Calculated properties

clean aluminum (111) surface, ordered monolayer of the sulfonic acid C8H18O3S (R-SO3H → RSO3* + ½ H2, R = octyl), packing density 4.84 molecules/nm², 1 per supercell by optB88-vdW on rev-vdW-DF2 geometries (remark: not checked against measurements; noisy by about 0.05 eV) -> bare-substrate work function 4.26 eV
clean iridium (111) surface, ordered monolayer of the thiol C11H24OS (R-SH → RS* + ½ H2, R = 11-hydroxyundecyl), packing density 3.93 molecules/nm², 1 per supercell by rev-vdW-DF2 (remark: not checked against measurements) -> bare-substrate work function 5.78 eV